{"compound": "Zn5Ba", "space_group": "P6/mmm", "method": "r2SCAN", "ρ(300 K) [micro-ohm cm]": 27.5}
{"compound": "Be2NiCo", "space_group": "Fm-3m", "method": "r2SCAN", "ρ(300 K) [micro-ohm cm]": 3.4}
{"compound": "ScCuAl4", "space_group": "P4/mmm", "method": "r2SCAN", "ρ(300 K) [micro-ohm cm]": 10.2}
{"compound": "Bi5Ti3Cs", "space_group": "P6/mmm", "method": "PBEsol", "ρ(300 K) [micro-ohm cm]": 26.3}
{"compound": "Cu2CaSi2", "space_group": "I4/mmm", "method": "r2SCAN", "ρ(300 K) [micro-ohm cm]": 8.5}
{"compound": "Ti6C5", "space_group": "C2/m", "method": "r2SCAN", "ρ(300 K) [micro-ohm cm]": 16.2}
{"compound": "TiScB4", "space_group": "P6/mmm", "method": "PBEsol", "ρ(300 K) [micro-ohm cm]": 6.5}
{"compound": "nickel diphosphide (NiP2)", "space_group": "Pnnm", "method": "r2SCAN", "ρ(300 K) [micro-ohm cm]": 17.8}
{"compound": "Al6Zn8Cu3Y2", "space_group": "R-3m", "method": "r2SCAN", "ρ(300 K) [micro-ohm cm]": 14.8}
{"compound": "PtOsLi", "space_group": "P3m1", "method": "r2SCAN", "ρ(300 K) [micro-ohm cm]": 7.7}
{"compound": "Al2Zn10Y", "space_group": "Fmmm", "method": "r2SCAN", "ρ(300 K) [micro-ohm cm]": 17.9}
{"compound": "Ti4GeB4N", "space_group": "R-3m", "method": "r2SCAN", "ρ(300 K) [micro-ohm cm]": 23.7}
{"compound": "Zr4ScB6C2", "space_group": "R-3m", "method": "r2SCAN", "ρ(300 K) [micro-ohm cm]": 13.4}
{"compound": "BePd6Ca2", "space_group": "Fm-3m", "method": "r2SCAN", "ρ(300 K) [micro-ohm cm]": 6.9}
{"compound": "Al9Co2Sr", "space_group": "P6/mmm", "method": "r2SCAN", "ρ(300 K) [micro-ohm cm]": 12.2}
{"compound": "Al2Sr2BaGe2", "space_group": "Immm", "method": "r2SCAN", "ρ(300 K) [micro-ohm cm]": 71.6}
{"compound": "B2 ruthenium monosilicide", "method": "PBEsol", "ρ(300 K) [micro-ohm cm]": 4.2}
{"compound": "AgPdSc2", "space_group": "Fm-3m", "method": "r2SCAN", "ρ(300 K) [micro-ohm cm]": 18.4}
{"compound": "Ag9Ti4C3", "space_group": "R-3m", "method": "r2SCAN", "ρ(300 K) [micro-ohm cm]": 11.1}
{"compound": "Ti4GeB2N2", "space_group": "P-6m2", "method": "r2SCAN", "ρ(300 K) [micro-ohm cm]": 21.2}
{"compound": "Zr4B6S", "space_group": "P-6m2", "method": "r2SCAN", "ρ(300 K) [micro-ohm cm]": 10.0}
{"compound": "Al4Be16Rh3Ru", "space_group": "P3m1", "method": "r2SCAN", "ρ(300 K) [micro-ohm cm]": 19.3}
{"compound": "Hf2B2C", "space_group": "R-3m", "method": "r2SCAN", "ρ(300 K) [micro-ohm cm]": 7.2}
{"compound": "In3GeO6", "space_group": "Cmc21", "method": "PBEsol", "ρ(300 K) [micro-ohm cm]": 25.0}
{"compound": "Be3Ni2Si", "space_group": "R-3m", "method": "PBEsol", "ρ(300 K) [micro-ohm cm]": 11.7}
{"compound": "Al6Zn8Cu3Ca2", "space_group": "R-3m", "method": "r2SCAN", "ρ(300 K) [micro-ohm cm]": 14.6}
{"compound": "In6ZnSbO12", "space_group": "R-3", "method": "r2SCAN", "ρ(300 K) [micro-ohm cm]": 31.1}
{"compound": "AlCu2Ni2Lu", "space_group": "Cmmm", "method": "r2SCAN", "ρ(300 K) [micro-ohm cm]": 10.2}
{"compound": "Sc3O4", "space_group": "Cmcm", "method": "r2SCAN", "ρ(300 K) [micro-ohm cm]": 57.8}
{"compound": "HfScN2", "space_group": "P4/mmm", "method": "r2SCAN", "ρ(300 K) [micro-ohm cm]": 10.0}
{"compound": "Ag2PdLi2", "space_group": "R-3m", "method": "r2SCAN", "ρ(300 K) [micro-ohm cm]": 3.6}
{"compound": "Pd5TlTe2", "space_group": "I4/mmm", "method": "r2SCAN", "ρ(300 K) [micro-ohm cm]": 45.5}